r²SCAN predicts that Sr2ScIr4Sn3 (space group P-4m2) has a reflectance dip wavelength of 520 nm and a reflectivity at the dip wavelength of 42 %.
r²SCAN gives SnScCa (space group P4/nmm, no. 129) a reflectance dip wavelength of 580 nm and a reflectivity at the dip wavelength of 42 %.
r²SCAN predicts that PdVTi (space group P4/nmm, no. 129) has a reflectance dip wavelength of 450 nm and a reflectivity at the dip wavelength of 53 %.
r²SCAN predicts that GaInCaBa (space group F-43m, no. 216) has a reflectance dip wavelength of 570 nm and a reflectivity at the dip wavelength of 59 %.
r²SCAN predicts that Ag4SeF2 (space group Fdd2) has a reflectance dip wavelength of 500 nm and a reflectivity at the dip wavelength of 19 %.
r²SCAN predicts that Sr3Mg4Ga4 (space group Immm) has a reflectance dip wavelength of 540 nm and a reflectivity at the dip wavelength of 43 %.
r²SCAN predicts that In3ZnMg4Ba2 (space group P-4m2, no. 115) has a reflectance dip wavelength of 520 nm and a reflectivity at the dip wavelength of 45 %.
r²SCAN gives Mg6ZnIn5 (space group P2/m) a reflectance dip wavelength of 740 nm and a reflectivity at the dip wavelength of 64 %.
r2SCAN+rVV10 gives Pt2CoSe6 (space group C2/m, no. 12) a reflectance dip wavelength of 670 nm and a reflectivity at the dip wavelength of 41 %.
r2SCAN+rVV10 gives Sn2AuAgTe4 (space group P2/m, no. 10) a reflectance dip wavelength of 610 nm and a reflectivity at the dip wavelength of 51 %.
r²SCAN gives RhRuNbSc (space group F-43m, no. 216) a reflectance dip wavelength of 480 nm and a reflectivity at the dip wavelength of 48 %.
r²SCAN predicts that Al2Cu2PdNiZr2 (space group P-4m2, no. 115) has a reflectance dip wavelength of 560 nm and a reflectivity at the dip wavelength of 39 %.